Computed values

ReNCl4 (#79), neutral Cl vacancy defect, 24-atom cell / rev-vdW-DF2 (remark: doubtful: the moment doesn't fit the electron count, so bands are partly filled on this k-mesh) / theoretical widest DOS gap near the Fermi level E_F: 0.992 eV / theoretical ε(lowest unoccupied) − ε(highest occupied): 0.000 eV
ordered Mg0.5Cd0.5ZnGeO4 (#44) / MACE-MPA-0 (machine-learned potential) / formation energy per atom: -1.79 eV per atom
SbVC2 (#160), isolated sheet, 1 layer / PBE+D3(BJ) (remark: doubtful) / electron affinity: 5.26 eV
MoP (#156), Bi substituting for P, 1 in 18 / PET-OMAD-S (machine-learned potential) / substitution energy E_sub: 4.36 eV
HfZrTiN3 (#44), neutral N vacancy defect (site 1 of 3), 30-atom cell / DFT (r2SCAN) / density of states within about 0.4 eV of the Fermi energy: 0.409 states/eV per atom
ordered Mg0.5Cd0.5SO4 (#38), N substituting for O (site 2 of 4), 6.25% N / DFT (r2SCAN) / a: 6.673 angstrom / cell length b: 6.674 angstrom / length of lattice vector c: 6.261 angstrom / avg. dopant–NN distance: 1.585 angstrom / relative change in volume per atom: -1.121 %
IrSnO4 (#65) / SevenNet-l3i5 (machine-learned potential) (remark: without LO-TO splitting) / highest phonon wavenumber at q = 0 (without LO–TO splitting): 740 cm-1
Sn2CGe (R3m), (11-20) surface, 5.8 Å film / DFT (PBEsol) / theoretical E_g^dir: 0.399 eV
Mo (Im-3m), (001) surface, 6.3 Å film / DFT (PBE) / WF: 3.84 eV; vs expt.: work function = 4.5 eV (single crystal, (001) face, thermionic emission)
CuBiOTe (100) surface (#129), 8.1 Å film / DFT (PBE) / surface energy: 0.26 J/m²
C40 VSi2 (0001) surface, 6.3 Å film / DFT (PBEsol) / density of states within about 0.2 eV of the Fermi energy: 0.806 states/eV per atom / electron spin polarization in an energy window around E_F: -6.78 % / largest local magnetic moment (spin contribution): 0.809 μB
hexagonal TaB2, neutral B vacancy defect, 24-atom cell, Ta-rich / DFT (PBE) (remark: doubtful: it includes the strain energy of another functional's geometry) / defect formation energy: -1.20 eV
GeSb2Se4 (#160) / DFT-LDA (remark: doubtful: the gap is so narrow that the bands may be inverted) / average electron effective mass: 0.14 m₀
TiGeSi, (010)-oriented slab, about 8 Å thick (on the ordered crystal's own axes), with C for the outermost Ge / DFT-LDA / average nearest-neighbor distance: 2.333 angstrom / vertical distance between the top and bottom atoms: 5.971 angstrom / nearest-neighbor distance between a substituted site and the rest of the film: 2.006 angstrom
TiNbSi4 (#11) / DFT (PBE) (remark: doubtful: it includes the strain energy of another functional's geometry) / formation energy per atom: -0.48 eV per atom
ε-GaSe, isolated sheet, 3 layers / DFT-LDA / electron affinity: 4.47 eV; vs expt.: GaSe (phase not stated): electron affinity = 3.35 eV
Ni2ZnGa, (110)-oriented slab, about 8 Å thick / DFT-LDA / WF: 4.79 eV
ordered Sn0.3Ge0.3Si0.4 (#8), neutral Sn antisite on the Ge site (next to 1 Si and 3 Sn), 30-atom cell / DFT (PBE) / theoretical ε(lowest unoccupied) − ε(highest occupied): 0.000 eV
GeSnSiN4 (#6) / SevenNet-l3i5+D3(BJ) (machine-learned potential) / bulk modulus K: 163 GPa
SnSiGe2 (Pm) / TPSS / density of states within about 0.4 eV of the Fermi energy: 0.078 states/eV per atom
pyrite-type PtSb2 (Pa-3), neutral N interstitial, 24-atom cell, Sb-rich / rev-vdW-DF2 (remark: doubtful: it includes the strain energy of another functional's geometry) / defect formation energy: 3.82 eV
fcc Cu (110) surface, 8.8 Å film / DFT-LDA / density of states within about 0.2 eV of the Fermi energy: 0.292 states/eV per atom
ordered Si0.5Ge0.25Sn0.25 (11-20) surface (#156), 4.1 Å film, hydrogen-capped / DFT (PBE) / electron affinity: 2.74 eV
Nb5CN4 (110) surface (#87), 9.9 Å film / DFT (PBEsol) / average nearest-neighbor distance: 2.083 angstrom / slab thickness between the outermost nuclei: 8.785 angstrom / shortest interatomic contact: 2.000 angstrom